Within PET-MAD-S 1.6 (machine-learned potential), the PbPdF6(11-20) surface (R-3m) (3.7 Å thick film) is found to have a specific surface energy of 0.28 J m⁻².
the HgCdBeTe3(010) surface (Cm) (8.7 Å thick film) was studied in r²SCAN, where its specific surface energy equals 0.21 J m⁻².
Within r2SCAN+D3(BJ)-ATM, the (001) surface of NaReF6 (Fm-3m) (8.4 Å film) (remark: doubtful: it includes the strain energy of another functional's geometry) is found to have a specific surface energy of 0.13 J m⁻².
the Cu4AgPt2(11-20) surface (R3m) (6.7 Å thick film) was studied in HSE (remark: doubtful: it includes the strain energy of another functional's geometry), where its specific surface energy equals 1.58 J m⁻².
Within r²SCAN, the Al5Ag3(110) surface (P4/mmm) (10.1 Å thick film) is found to have a specific surface energy of 1.03 J m⁻².
the Al2MoWN4(11-20) surface (P3m1) (4.5 Å thick film) was studied in PET-MAD-S 1.6 (machine-learned potential), where its specific surface energy equals 1.88 J m⁻².
the InPt2Ti2(100) surface (P4/mbm) (7.4 Å thick film) was studied in HSEsol (remark: doubtful: it includes the strain energy of another functional's geometry), where its specific surface energy equals 2.18 J m⁻².
Within r²SCAN, the ScY3Mg2(101) surface (P4/mmm) (13.9 Å thick film) (remark: doubtful: the cells may differ in a second way, such as a distortion that only some of them made, so their differences needn't come from the stated change) is found to have a specific surface energy of 1.06 J m⁻².